DFT results

| formula | case | theory | remark | result |
|---|---|---|---|---|
| one CH4 molecule on free-standing monolayer h-BN with a ten-atom hole (two fused rings) whose 8 rim atoms each carry one H | the relaxed defect's two sides differ, and one is called the upper | r2SCAN+rVV10 | r2SCAN+rVV10 missed its lab check on the few such cases measured | energy of the penetration transition state with respect to the free gas 0.36 eV; adsorption energy (in its physisorption well on the upper side, negative if bound) -0.136 eV; adsorption energy (in its physisorption well on the way out below, negative if bound) -0.142 eV; barrier to pass through the sheet from its physisorption well on the upper side 0.49 eV |
| one Ar atom on free-standing pristine monolayer InSe | - | RPBE-D3(0) on r2SCAN+rVV10 geometries | r2SCAN+rVV10 missed its lab check on the few such cases measured; partly strain, at r2SCAN+rVV10's lattice constant | energy of the penetration transition state with respect to the free gas 5.30 eV; energy difference between the permeation transition state and the physisorbed state 5.37 eV; overall permeation barrier measured from the well inside the opening 2.71 eV |
| one He atom on free-standing monolayer 1H-MoS2 with two neighbouring S vacancies in the upper face | - | r2SCAN+rVV10 | r2SCAN+rVV10 missed its lab check on the few such cases measured | energy of the penetration transition state with respect to the free gas 5.02 eV; adsorption energy (in its physisorption well on the upper side, negative if bound) -0.014 eV; barrier to pass through the sheet from its physisorption well on the upper side 5.03 eV |
| isolated He atom on suspended pristine monolayer h-BN | - | HSE06-D3(BJ) on r2SCAN+rVV10 geometries | r2SCAN+rVV10 missed its lab check on the few such cases measured; partly strain, at r2SCAN+rVV10's lattice constant | energy of the penetration transition state with respect to the free gas 9.12 eV; energy difference between the permeation transition state and the physisorbed state 9.14 eV |